First-principles data

An H atom (neighbours In at 1.78 Å (which has 4 O), In at 2.12 Å (4 O), Zn at 2.19 Å (4 O); nearest O at 2.26 and 2.66 Å) at an O vacancy with one H 2.5 Å away (charge 0; as H on metal; the missing O was bonded to 1 In, 1 Ga and 2 Zn; the metals nearest to the vacant site are Ga at 1.8 Å, Zn at 2.1 Å, In at 2.4 Å, Zn at 2.5 Å and Ga at 3.3 Å) in amorphous In-Ga-Zn-O (In:Ga:Zn = 1:1:4) was studied in HSE06 on r2SCAN geometries (remark: not checked against measurements; a learned potential made the glass; this form is never the stable one in HSE06), where its isotropic ¹H hyperfine coupling equals 35.2 MHz, its principal ¹H hyperfine value (smallest in size) equals 33.3 MHz, its principal ¹H hyperfine value (middle in size) equals 33.6 MHz and its principal ¹H hyperfine value (largest in size) equals 38.6 MHz. An H atom (neighbours Zn at 1.64 Å (which has 2 O), Zn at 2.25 Å (4 O); nearest O at 2.83 and 2.85 Å) at an O vacancy holding one H (charge 0; as H on metal; the missing O was bonded to 4 Zn; nearest metals Zn at 1.9 Å, Zn at 2.0 Å, Zn at 2.1 Å, Zn at 2.4 Å and Zn at 3.6 Å) in amorphous ternary oxide containing gallium and zinc in a mole ratio of 1 to 5 was studied in LAK on r2SCAN geometries (remark: not checked against measurements; a learned potential made the glass; this form is never the stable one in HSE06), where its isotropic ¹H hyperfine coupling equals 81.4 MHz, its principal ¹H hyperfine value (smallest in size) equals 79.2 MHz, its principal ¹H hyperfine value (middle in size) equals 80.0 MHz and its principal ¹H hyperfine value (largest in size) equals 85.1 MHz. An H atom (neighbours Zn at 1.66 Å (which has 4 O), Zn at 1.91 Å (4 O), In at 2.35 Å (4 O); nearest O at 2.60 and 2.82 Å) at an O vacancy holding one H (charge 0; as H on metal; the missing O was bonded to 2 In and 1 Zn; nearest metals In at 2.1 Å, In at 2.2 Å, Zn at 2.8 Å, In at 3.5 Å and Zn at 3.7 Å) in amorphous ternary oxide containing indium and zinc in a mole ratio of 2 to 1 was studied in LAK on r2SCAN geometries (remark: not checked against measurements; a learned potential made the glass; it may ionize in a larger cell; this form is never the stable one in HSE06), where its isotropic ¹H hyperfine coupling equals 36.8 MHz, its principal ¹H hyperfine value (smallest in size) equals 34.7 MHz, its principal ¹H hyperfine value (middle in size) equals 35.4 MHz and its principal ¹H hyperfine value (largest in size) equals 40.5 MHz. An H atom (neighbours Zn at 1.69 Å (which has 4 O), In at 1.94 Å (5 O); nearest O at 2.39 and 2.48 Å) at an O vacancy with one H 3.0 Å away (charge 0; as H on metal; the missing O was bonded to 1 In, 1 Ga and 1 Zn; the metals nearest to the vacant site are Zn at 1.7 Å, In at 2.1 Å, Ga at 2.5 Å, Zn at 3.2 Å and Zn at 3.5 Å) in amorphous InGaZnO4 (cooled at 270 K/ps) was studied in LAK on r2SCAN geometries (remark: not checked against measurements; a learned potential made the glass; this form is never the stable one in HSE06), where its isotropic ¹H hyperfine coupling equals 8.5 MHz, its principal ¹H hyperfine value (smallest in size) equals 7.6 MHz, its principal ¹H hyperfine value (middle in size) equals 7.7 MHz and its principal ¹H hyperfine value (largest in size) equals 10.2 MHz. Within DFT (r2SCAN), an H atom (neighbours Zn at 1.63 Å (which has 3 O), Zn at 1.82 Å (3 O); nearest O at 2.77 and 2.79 Å) at an O vacancy holding one H (charge 0; as H on metal; the missing O was bonded to 1 In and 2 Zn; nearest metals Zn at 1.7 Å, Zn at 2.0 Å, In at 2.3 Å, Zn at 3.0 Å and Zn at 3.1 Å) in amorphous In-Ga-Zn oxide (In:Ga:Zn = 1:1:2) (remark: not checked against measurements; a learned potential made the glass; this form is never the stable one in HSE06) is found to have an isotropic ¹H hyperfine coupling of 39.2 MHz, a principal ¹H hyperfine value (smallest in size) of 36.6 MHz, a principal ¹H hyperfine value (middle in size) of 37.3 MHz and a principal ¹H hyperfine value (largest in size) of 43.9 MHz.